Computed values

PBEsol on HSE06 geometries gives an interstitial Os atom in Si (charge 0, spin 1, about Td symmetry, nucleus: Si with 4 Si at 2.32 to 2.39 Å and 1 Os at 2.45 Å, 2.45 Å from the atom with the most spin, mean of 4 alike) a N↑ − N↓ in the atom's Voronoi cell of 0.137 electrons.